First-principles data

Crystal, Space group, Theory, Result
HgNi2Sc3, "P4/mmm, No. 123", SevenNet-l3i5 (machine-learned potential), bulk modulus B 98 GPa
BaCl4Cs2, "I4/mmm, No. 139", r²SCAN, calculated E_gap 5.29 eV